compound, symmetry, case, functional, remark, result
(010) Br3CsIn surface, P-1, 15.0 Å thick layer, HISS, -, theoretical electronic band gap 4.1 eV
CoLaNi, P-6m2, "neutral point defect Ni(Co), 24-atom supercell", DFT-HSE06, "doubtful: the average over energy may be far from the value at the Fermi level itself, and can even change the other way", density of states within about 0.4 eV of the Fermi energy 0.347 states/eV per atom
B2In3Rh6Sn2, P-62m, "neutral point defect In(Sn), 26-site supercell, all Δμ = 0 relative to the elemental phases", PET-OMAD-S (machine-learned potential), -, formation enthalpy 0.4 eV
Bi2Si2O7, C2/m, -, SevenNet-0+D3(BJ) (machine-learned potential), without LO-TO splitting, highest optical phonon frequency at Γ 1011 cm⁻¹
Al4As8GaIn3, Cm, "neutral point defect V(In) (site 3 of 3), 32-atom supercell", DFT-PBEsol, doubtful, net spin magnetisation per cell 0.078 μB; largest local magnetic moment (spin contribution) 0.015 μB
ordered Si0.5Ge0.5, R3, -, DFT-HSE06, -, theoretical ε(lowest unoccupied) − ε(highest occupied) 0.000 eV
Au4BaLa, I-4m2, "point defect Zn(Au) (site 1 of 2), 1/20 substitution", DFT-r2SCAN, -, density of states within about 0.4 eV of the Fermi energy 0.507 states/eV per atom
(100) GdMn2Si2 surface, I4/mmm, 7.7 Å thick layer, HSE03, doubtful, E_vac − E_F 4.1 eV